DFT results

When BCl3 adsorbed on bare Nb(110) (coverage 0.81 per nm², intact) is calculated with vdW-DF2 (remark: at best metastable, as a reacted form is lower in r2SCAN+rVV10), the minimum Cl-Nb distance between adsorbate Cl and surface Nb is 2.66 angstrom.